We ran r²SCAN on ThFe2P2 (No. 129) and found that its calculated energy gap is 0.0 eV.
We ran vdW-DF3-opt2 on GeAs2Te4 (No. 12) and found that its mass per unit volume is 6.14 g/cm^3, its decomposition energy (negative if stable) is 21 meV/atom and its total density of states (TDOS) at EF is 0.06 per eV per atom. In experiments on GeAs2Te4 (trigonal, R-3m), the density is 6.26 g/cm³ (X-ray density).
When TlCu2InTe4 (No. 82) is calculated with r²SCAN, the formation energy per atom is -0.3 eV/atom.
When Ba2EuSbO6 (R-3) is calculated with r²SCAN, the calculated smallest direct gap is 0.54 eV.